Computed values

LAK gives InGaN2 (Pmn21) an electron effective mass of 0.11 m_e.
PBE+D3(BJ) predicts that LiAg3Cl4 (No. 12) (biaxially strained by +1.5% in the (001) plane) (remark: doubtful: the differences between the cells may be largely numerical noise or rounding) has an electron effective mass of 0.31 m_e.
PBEsol predicts that LaYAl2O6 (Imm2) has an electron effective mass of 0.78 m_e.
PBEsol gives Hf2TiGeO8 (P2) (-0.75% uniaxial strain along [001]) (remark: doubtful) an electron effective mass of 1.12 m_e.